- BaCu [No. 166]: r2SCAN average DOS within approximately ±0.2 eV of the Fermi level 0.687 states/eV per atom, mean carrier speed at the Fermi energy 3.502 10⁵ m/s